Simulation summary

## Mg3Y3Au2Cu [P-62m]
PET-OMAD-S (machine-learned potential) results
lowest optical phonon at the zone centre (negative if imaginary): 74.51 cm⁻¹

## Cd2Zn3S3Se2 [R3m], (11-20) surface, 8.0 Å film
Stillinger-Weber (force field) results
surface energy: 0.92 J/m2

## MgCu2Zn4 [R-3m]
mBEEF results
density of states within about 0.2 eV of the Fermi level: 0.182 states/eV per atom

## BaFeRhP2 [I-4m2], (100) surface, 7.7 Å film
DFT (r2SCAN) results
density of states within about 0.2 eV of the Fermi level: 0.444 states/eV per atom
spin polarisation near the Fermi level: 3.28 %
largest spin moment on one atom: 2.264 μB

## AgZnGaSe3 [Cm], (010) surface, 8.0 Å film
PBEsol+D3(BJ) results
remark: doubtful: it includes the strain energy of another functional's geometry
surface energy: 0.63 J/m2

## Cu4ZnAl(010) surface [C2/m], 7.0 Å film
hybrid DFT (HSE06) results
remark: doubtful: it includes the strain energy of another functional's geometry
surface energy: 1.47 J/m2

## Al4P3As [Amm2], neutral P monovacancy (site 2 of 4), 32-atom cell, from the pure elements
hybrid DFT (HSE06) results
remark: doubtful: it includes the strain energy of another functional's geometry
formation energy: 4.61 eV

## Pd2NiTe6 [P-31m], neutral Te vacancy, 27-atom cell
rev-vdW-DF2 results
density of states within about 0.4 eV of the Fermi level: 0.533 states/eV per atom

## La8Co3Pd [R-3m]
DFT (r2SCAN) results
density of states within about 0.4 eV of the Fermi level: 0.909 states/eV per atom

## In4Ga2Te3Se3 [P3m1], neutral Ga on the Se site (site 2 of 3), 36-atom cell
r²SCAN+D3(BJ) results
mean outward shift of the defect site's first shell of neighbours: 0.089 Å
largest shift of a host atom: 0.160 Å

## K2NiF4-type Rb2NiF4, Fe substitutional on Ni, 1 in 4
DFT (r2SCAN) results
remark: doubtful
theoretical gap between filled and empty levels: 0.776 eV

## LiSc2RuO6 [P2_1/c], neutral Ru monovacancy, 40-atom cell
DFT (r2SCAN) results
remark: not the ground state
net spin moment of the cell: 4 μB
largest spin moment on one atom: 1.212 μB

## CsRbNa2S2 [P4mm]
DFT (r2SCAN) results
lattice constant a: 4.751 Å
lattice constant c: 7.747 Å

## Sc14HfTi [Amm2], neutral Ti interstitial, 32-atom cell, from the pure elements
DFT (PBEsol) results
formation energy: 1.11 eV

## SrRuTeO6 [P312]
HISS results
net magnetic moment: 0.22 μB/atom

## HfTa2Nb2(10-11) surface [R-3m], 11.7 Å film
r²SCAN+SOC results
density of states within about 0.2 eV of the Fermi level: 1.417 states/eV per atom

## CaGaAlS4 [Cmcm], neutral S monovacancy (4-fold site), 56-atom cell, from the pure elements
hybrid DFT (HSE06) results
remark: doubtful: it includes the strain energy of another functional's geometry
formation energy: 3.47 eV

## AgGaTe2 [R3m], (11-20) surface, 6.7 Å film
DFT (r2SCAN) results
electron affinity: 4.58 eV

## In2Te3(0001) surface [R-3c], 10.0 Å film
TASK results
electron affinity: 5.01 eV

## TiTaV2Ge2 [P4mm], Sc substituting for Ta, 1 in 4
DFT (PBEsol) results
substitution energy: -0.75 eV

## Be3ZnTeS3 [R3m]
hybrid DFT (HSE06) results
theoretical band gap: 2.44 eV

## MgNbIrNi [F-43m], Ru substitutional on Ir, 1 in 8
AM05 results
remark: doubtful: it includes the strain energy of another functional's geometry
substitution energy: 0.71 eV

## PdF4 [I4_1md]
SevenNet-0 (machine-learned potential) results
formation energy: -1.11 eV/atom

## Al3Ga5P2Sb6 [Pm]
hybrid DFT (HSE06) results
theoretical band gap: 0.33 eV